Computed values

compound	symmetry	system	theory	remark	solution energy of Ge relative to bulk Ge [eV]
cubic W	Pm-3n	Ge_W defect, the lowest of the inequivalent sites	optB86b-vdW on r2SCAN geometries	not checked against measurements	0.84